Compound; Space group; Theory; Result
Sc5Rh2PdIn2; P4/mbm; DFT-r2SCAN; "nearest neighbours (Sc–Rh) 2.59 Å; nearest neighbours (Sc–Pd) 2.85 Å; nearest neighbours (Rh–In) 3.01 Å"
NaIn(PO4)F; C2/c; DFT-r2SCAN; "nearest neighbours (P–O) 1.54 Å; nearest neighbours (In–F) 2.09 Å; nearest neighbours (Na–F) 2.16 Å"
Rb3Na2RhF9; P-3m1; DFT-r2SCAN; "nearest neighbours (Rh–F) 1.92 Å; nearest neighbours (Na–F) 2.16 Å; nearest neighbours (Rb–F) 2.74 Å"
CsCu2F5; P21/c; DFT-r2SCAN; "nearest neighbours (Cu–F) 1.86 Å; nearest neighbours (Cs–F) 2.96 Å"
TmNiP; P63/mmc; DFT-r2SCAN; "nearest neighbours (Ni–P) 2.22 Å; nearest neighbours (Tm–Ni) 2.87 Å; nearest neighbours (Tm–P) 2.89 Å"
Y2Cu2Sn; Immm; DFT-r2SCAN; "nearest neighbours (Cu–Cu) 2.41 Å; nearest neighbours (Cu–Sn) 2.69 Å; nearest neighbours (Y–Cu) 3.00 Å"
Co4Pt; Imma; DFT-r2SCAN; "nearest neighbours (Co–Co) 2.29 Å; nearest neighbours (Co–Pt) 2.54 Å"
Cs2KCmI6; Fm-3m; r²SCAN+rVV10; "nearest neighbours (Cm–I) 3.04 Å; nearest neighbours (K–I) 3.27 Å; nearest neighbours (Cs–I) 4.46 Å"
kröhnkite (Na2Cu(SO4)2·2H2O); -; DFT-r2SCAN; "nearest neighbours (H–O) 0.99 Å; nearest neighbours (S–O) 1.47 Å; nearest neighbours (Cu–O) 1.94 Å; nearest neighbours (Na–O) 2.38 Å"
C12H10O2; P-1; r²SCAN+rVV10; "nearest neighbours (C–H) 1.08 Å; nearest neighbours (C–O) 1.23 Å; nearest neighbours (C–C) 1.35 Å"
Cs3RuF7; P4/mbm; DFT-r2SCAN; "nearest neighbours (Ru–F) 1.92 Å; nearest neighbours (Cs–F) 2.96 Å"
La2MgAu4Sn; P-3m1; DFT-r2SCAN; "nearest neighbours (Mg–Au) 2.85 Å; nearest neighbours (Au–Sn) 2.96 Å; nearest neighbours (La–Au) 3.05 Å"
BaYCuO3; Cmcm; DFT-r2SCAN; "nearest neighbours (Cu–O) 1.80 Å; nearest neighbours (Y–O) 2.25 Å; nearest neighbours (Ba–O) 2.53 Å"
Mg10PtBi4; I4/m; r²SCAN+rVV10; "nearest neighbours (Mg–Pt) 2.62 Å; nearest neighbours (Mg–Bi) 2.94 Å"
RaAl2Sn2; I4/mmm; DFT-r2SCAN; "nearest neighbours (Al–Sn) 2.80 Å; nearest neighbours (Ra–Sn) 3.76 Å"
Yb-124 (Ba2YbCu4O8); -; DFT-r2SCAN; "nearest neighbours (Cu–O) 1.82 Å; nearest neighbours (Yb–O) 2.37 Å; nearest neighbours (Ba–O) 2.73 Å"
Ag5Zn2Ga4; C2/m; DFT-r2SCAN; "nearest neighbours (Ag–Ga) 2.68 Å; nearest neighbours (Ag–Zn) 2.70 Å"
La7Ni3; P63mc; DFT-r2SCAN; nearest neighbours (La–Ni) 2.82 Å
SrZnTeO5; C2/c; DFT-r2SCAN; "nearest neighbours (Te–O) 1.91 Å; nearest neighbours (Zn–O) 1.93 Å; nearest neighbours (Sr–O) 2.52 Å"
CaAg2CuF6; P21/c; DFT-r2SCAN; "nearest neighbours (Cu–F) 1.92 Å; nearest neighbours (Ca–F) 2.22 Å; nearest neighbours (Ag–F) 2.35 Å"
MgTaCo2; Fm-3m; DFT-r2SCAN; "nearest neighbours (Mg–Co) 2.61 Å; nearest neighbours (Ta–Co) 2.61 Å"
Rb2AuVSe4; Fddd; r²SCAN+rVV10; "nearest neighbours (V–Se) 2.31 Å; nearest neighbours (Au–Se) 2.57 Å; nearest neighbours (Rb–Se) 3.40 Å"
C10H11N3O3; P-1; r²SCAN+rVV10; "nearest neighbours (C–H) 1.08 Å; nearest neighbours (O–N) 1.23 Å; nearest neighbours (C–N) 1.32 Å; nearest neighbours (C–O) 1.41 Å"
HfCoSi; P4/nmm; DFT-r2SCAN; "nearest neighbours (Co–Si) 2.31 Å; nearest neighbours (Hf–Si) 2.72 Å"